1. Ba6RhAu2Zn (R3, rhombohedral): r²SCAN shortest Au–Zn bond length 2.61 Å, shortest Rh–Au bond length 3.01 Å, shortest Ba–Rh bond length 3.02 Å
2. Sr2LaAu (P4mm, tetragonal): r²SCAN shortest La–Au bond length 3.14 Å, shortest Sr–Au bond length 3.42 Å, first-neighbor distance r(Sr–Sr) 3.88 Å
3. TiIrSn (Pnma, orthorhombic): r²SCAN shortest Ir–Sn bond length 2.66 Å, shortest Ti–Ir bond length 2.67 Å
4. MgPt5Zn4 (P4/mmm, tetragonal): r²SCAN shortest Pt–Zn bond length 2.65 Å, shortest Mg–Pt bond length 2.76 Å
5. Ag3ZnIn (P-1, triclinic): r²SCAN shortest Ag–Zn bond length 2.65 Å, shortest Ag–In bond length 2.82 Å
6. Ba8Sb4OF2 (I4/mmm, tetragonal): r2SCAN+rVV10 shortest Ba–O bond length 2.60 Å, shortest Ba–F bond length 2.63 Å, shortest Ba–Sb bond length 3.49 Å, shortest Sb–F bond length 3.51 Å
7. Fe2Ni9Au (P4/mmm, tetragonal): r²SCAN shortest Fe–Ni bond length 2.45 Å, first-neighbor distance r(Ni–Ni) 2.46 Å, shortest Ni–Au bond length 2.52 Å
8. FeCo2Ga4 (I4/mmm, tetragonal): r²SCAN shortest Co–Ga bond length 2.47 Å, shortest Fe–Ga bond length 2.47 Å
9. Pd4CuGa (Cmmm, orthorhombic): r²SCAN shortest Pd–Cu bond length 2.57 Å, shortest Pd–Ga bond length 2.57 Å
10. KCdScCl6 (P-31c): r2SCAN+rVV10 shortest Sc–Cl bond length 2.50 Å, shortest Cd–Cl bond length 2.63 Å, shortest K–Cl bond length 3.08 Å
11. TlPuSe2 (R-3m, rhombohedral): r2SCAN+rVV10 shortest Pu–Se bond length 2.93 Å, shortest Tl–Se bond length 3.31 Å
12. BaAg2In6 (P4/mmm, tetragonal): r²SCAN first-neighbor distance r(Ag–Ag) 2.73 Å, shortest Ag–In bond length 2.89 Å, first-neighbor distance r(In–In) 3.17 Å, shortest Ba–In bond length 3.69 Å